Computed values

DD-PBE0 on HSE06 geometries gives a complex of a substitutional F impurity at the C site and a substitutional N impurity at the C site (F(C)–N(C)) in 4H-silicon carbide (4H polytype, charge -1, spin 1/2, on the hexagonal site of C and the quasi-cubic site of C, about C1 symmetry) a net spin on all the C atoms of 0.27 electrons, a net spin on all the F atoms of 0.03 electrons, a net spin on all the N atoms of 0.00 electrons and a net spin on all the Si atoms of 0.70 electrons.